the gas-phase ligand exchange WH3Cl2 + SiH4 → WH4Cl + SiH3Cl by ωB97X-D3(BJ) -> W–Cl bond distance (reacting bond, first reactant) 2.24 Å, W–Cl Mayer bond order in the first reactant (reacting bond) 1.19, q_Hirshfeld(W) in the first reactant 0.41 e, length of the reacting Si–H bond in the second reactant 1.48 Å, Si–H Mayer bond order in the second reactant (reacting bond) 0.96, Hirshfeld charge on Si in the second reactant 0.29 e